Computed values

- amorphous InGaZnO$_4$ quenched at 270 K/ps, O atom (bonded to 2 In and 1 Zn; 2.76 Å from the defect) at an O vacancy (charge +2; the missing O was bonded to 2 In and 1 Ga; nearest metals In at 2.6 Å, In at 2.6 Å, Zn at 2.8 Å, In at 2.9 Å and Ga at 3.1 Å): LAK on r²SCAN geometries (remark: such values missed their lab check; a learned potential made the glass) nuclear quadrupole coupling constant C_Q of ¹⁷O 5.69 MHz